Simulation summary

Calculations on the (110) surface of Zr2Ta3Si4 in P21/c with r2SCAN yield a specific surface energy of 2.4 J m⁻².
Calculations on a (100) slab of TaBaO3 in #221 with r2SCAN yield a specific surface energy of 1.3 J m⁻².
With r2SCAN, we obtain for a (101) slab of SnZn4Hg4Mg7S16 in #82 a specific surface energy of 0.5 J m⁻².
With r2SCAN, we obtain for a (001) slab of BiSc2O in #129 a specific surface energy of 0.5 J m⁻².